{"compound": "RaVSeS2", "space_group": "#38", "method": "r²SCAN+rVV10", "number of 3d electrons per vanadium atom in filled states": 3.7, "band center ε_3d − E_F of occupied V states [eV]": -2.40, "number of 4p electrons per selenium atom in filled states": 4.8, "band center ε_4p − E_F of occupied Se states [eV]": -2.43, "number of 3p electrons per sulfur atom in filled states": 4.8, "band center ε_3p − E_F of occupied S states [eV]": -2.82}
{"compound": "Sc2Pd5Au", "space_group": "#55", "method": "r2SCAN", "number of 3d electrons per scandium atom in filled states": 1.7, "band center ε_3d − E_F of occupied Sc states [eV]": -2.72, "number of 4d electrons per palladium atom in filled states": 9.3, "band center ε_4d − E_F of occupied Pd states [eV]": -2.84, "number of 5d electrons per gold atom in filled states": 9.6, "band center ε_5d − E_F of occupied Au states [eV]": -4.78}